First-principles data

At the optB88-vdW//rev-vdW-DF2 level, the decomposition of *CCHCHCHC to *CHCHCHC and *C on O-modified Rh(111) (O adatom coverage 6.0 nm⁻²) (1.01 nm² of surface per periodic cell) (remark: not checked against measurements) shows a surface reaction energy ΔE, each adsorbate in its own cell of 1.05 eV.
At the rev-vdW-DF2 level, TiN(111) with 1 ML NH on the next N sites and adsorbed PH₃ (intact molecule, surface coverage 1.08 nm^-2) (remark: not checked against measurements; an idealized termination) shows an electronic adsorption energy ΔE_ads, exothermic negative of -0.20 eV.
At the LDA level, AlN (wurtzite), In content 8.33% of cation sites ((0001) growth plane, -1% biaxial strain, disorder represented by a single quasi-random Al₄₄In₄N₄₈ supercell) (remark: the same calculation in r2SCAN+rVV10 missed its lab check) shows an ion-clamped dielectric constant perpendicular to c of 4.63 and an electronic contribution-only relative permittivity ε∞,33, 3 ∥ c of 4.87.
At the rev-vdW-DF2 level, the reaction AlH(N(CH3)2)2* → AlH(N(CH3)2)* + N(CH3)2* on Al/Ni-terminated NiAl(110) shows an aluminum-nitrogen distance in the activated complex (bond being broken) of 2.88 angstrom, a rigid-slab imaginary frequency at the first-order saddle point, given as a positive number of 128 1/cm, a Q_ads^TS (Bader, net) of -0.07 e and a ZPVE correction to the forward barrier height of -0.07 eV.
According to r²SCAN with HSE06 band edges, an erbium atom occupying a silicon lattice site in zinc-blende Ge₀.₅Si₀.₅ (remark: not converged with the cell's size; a charge may not be stable; such peaks were too low in GaN; this method missed its lab check on levels) has a photoluminescence peak energy for radiative recombination of a conduction-band electron with the defect in charge state 0 of 0.37 eV.
According to r²SCAN on r²SCAN+rVV10 geometries, a surface O atom (bonded to H and Si; donating an H bond to O; level with the surface's top heavy atom; one of 2 alike) of amorphous SiO₂ surface at a coverage of 4.1 OH per nm² (remark: one small patch, and a learned potential made the glass; the surface is metastable, as it has a lower form) has a ground-state q_Bader(O) of -1.52 e, a net Bader charge of the core-ionized oxygen atom, core-hole charge included of -0.89 e and a CLS_max − CLS_min for O 1s over like atoms (initial state) of 0.27 eV.
According to LAK on r²SCAN geometries, an O atom (bonded to 2 In and 1 Ga at 1.89 to 2.19 Å) in amorphous In-Ga-Zn oxide (In:Ga:Zn = 2:1:1) (defect-free, quenched sample 4) (remark: such values missed their lab check; a learned potential made the glass; the sign means little, as η is near 1) has a ¹⁷O quadrupole coupling constant (C_Q) of 4.66 MHz.
At the RPBE on r²SCAN geometries level, sodium diffusion via vacancies in cubic hafnium(III) nitride (HfN) (Fm-3m) (Hf-site substitutional–vacancy pair, vacancy also on the Hf site) (remark: the same calculation in r2SCAN missed its lab check) shows an extrinsic diffusion activation energy (fixed vacancy concentration) of 3.90 eV.
According to r²SCAN+rVV10, tetragonal P42/nmc HfO₂ co-doped with Sc on 12.5% of cation sites and F on 6.25% of anion sites (cell and ions relaxed to zero stress, single Hf₂₈Sc₄O₆₀F₄ SQS cell) (remark: the tetragonal cell is distorted, and is tetragonal only on average) has an effective coordination number of F of 2.5 and an average bond distance of F to its bonded neighbors of 2.160 angstrom.
According to rev-vdW-DF2//r²SCAN+rVV10, the reaction Mg(OiPr)* + Cl* + iPrOH(g) → Mg(OiPr)2* + HCl(g) at a top Mg atom (originally bonded to 5 Cl) on MgCl2(10-14) (1.56 nm² cell) (remark: not checked against measurements) has an energy of reaction for ligand uptake of 0.32 eV.
At the ωB97X-D3(BJ) level, gaseous TiH3⁻ (triplet, anion of: titanium trihydride) shows an E_ZPE of 0.320 eV.
According to r²SCAN+rVV10, a carbon atom occupying a tellurium lattice site in zinc telluride (ZnTe) has a number of singly occupied orbitals in the 0 charge state of 0.0, a number of singly occupied orbitals in the -1 charge state of 1, a number of singly occupied orbitals in the -2 charge state of 0.0 and a C local moment for q = -1 (PAW sphere) of 0.08 μB.
At the r²SCAN+rVV10 level, the removal of one surface atom as H2O(g) on initially bare wurtzite ZnO(10-10), after adsorbing 1.5 HCl per nm² (1.34 nm² cell) (remark: not checked against measurements; an upper bound) shows an energy of removal at the most favourable site found, using surface ligands where any are needed of 2.15 eV.
According to r²SCAN, a Ga atom (bonded to 5 O; 3.30 Å from the defect) at interstitial H (charge +1; as a hydroxyl; nearest metals In at 2.4 Å, In at 2.6 Å, Ga at 2.6 Å, Ga at 2.6 Å and Zn at 2.7 Å) in amorphous In-Ga-Zn oxide (In:Ga:Zn = 3:2:1) (remark: not checked against measurements; a learned potential made the glass; without the cell's charged background, about 0.2 eV higher per unit of positive charge; with the core hole its sign may differ) has a Ga 1s binding energy shift without final-state effects, relative to the Ga average in the defect-free film of -0.03 eV and a Ga 1s binding energy shift without final-state effects, relative to the same atom in the absence of the defect of 0.07 eV.
According to r²SCAN+rVV10, the etch reaction CoCl2(s) + 2 PEt3(g) → CoCl2(PEt3)2(g) of CoCl₂ in its bulk form (R-3m) (remark: another spin state is close in energy) has a ΔE_overall per atom removed of -0.93 eV.
At the r²SCAN-D4/SMD//B3LYP-D4 with no outer waters level, the aqueous equilibrium [TiO(H2O)5]²⁺ + C5H8O2 ⇌ [Ti(C5H7O2)(OH)(H2O)3]²⁺ + 2 H2O (ligand, in any protonation state: acetylacetonate) (remark: not checked against measurements, and ωB97M-V/SMD's mean absolute error on binding constants is 8.1 log units) shows a decadic logarithm of Keq at 25 °C of 7.6.